Computed values

Formula, Method, Remark, Result
a-Ti18.7Ta6.6Nb5.9O68.8, r2SCAN+rVV10, a learned potential made the glass, average BEC of Nb 6.40 e; average BEC of O -2.65 e; average BEC of Ta 6.74 e; average BEC of Ti 5.33 e
a-In21.4Sn9.9Zn8.3O60.3, r2SCAN+rVV10, a learned potential made the glass, average BEC of In 3.30 e; average BEC of O -2.13 e; average BEC of Sn 4.02 e; average BEC of Zn 2.17 e